Simulation summary

r2SCAN gives Cu10Te4S13 (I-42m) a crystallographic density Dx of 4.78 g/cm³, a ΔE vs. competing phases of 31 meV atom⁻¹ and a cohesion energy of 3.39 eV atom⁻¹.
r2SCAN gives Li3BiN2 (P-3m1) a net magnetic moment μ of 0.0 μ_B/atom.
r2SCAN gives ZrTiRh4Sn2 (P4/mmm) a V/N of 16 Å3/atom.
r2SCAN gives Sr3Cu4As4 (Immm) an electronic DOS at the Fermi energy normalised by its emptier-side mean of 0.82 and an emptier-side mean DOS ⟨N(E)⟩ of 0.17 per eV per atom.
HSE06 gives Na3ScO2(N3)2 (R-3m) a calculated band-gap energy of 4.8 eV.
r²SCAN+rVV10 gives Sr2Cr(BO3)2 (C2/m) a maximum local magnetic moment of 2.86 μ_B, a μ_0M_s of 0.00 T and an energetic preference for ferromagnetism over the lowest-lying alternative ordering of -130 meV per magnetic atom.
r2SCAN gives Ba3Ir(CN)3 (P-6) a net magnetic moment μ of 0.1 μ_B/atom.
r2SCAN predicts that Na3RuO4 (C2/m) has a net magnetic moment μ of 0.0 μ_B/atom.
r2SCAN gives NaBaCaNbO5 (P4/nmm) a net magnetic moment μ of 0.0 μ_B/atom.
r2SCAN predicts that AcAl2Si2 (I4/mmm) has a compression modulus of 64 GPa.
r²SCAN+U gives Ag3CrO4 (Amm2) a net magnetic moment μ of 0.1 μ_B/atom.
r²SCAN+U predicts that CoFeTeO6 (P42nm) has a maximum local magnetic moment of 3.99 μ_B, a μ_0M_s of 0.12 T and an energetic preference for ferromagnetism over the lowest-lying alternative ordering of -95 meV per magnetic atom.
r2SCAN gives the (10-10) facet of hexagonal close-packed technetium a surface formation energy of 2.7 J/m².
r2SCAN predicts that ZrHg3GeTe (P4/nmm) has an E_form of -0.4 eV atom⁻¹.
r2SCAN predicts that Ru2CrSi (Fm-3m) has a net magnetic moment μ of 0.0 μ_B/atom.
r2SCAN predicts that KCuCoSe2 (I-4m2) has a net magnetic moment μ of 0.0 μ_B/atom.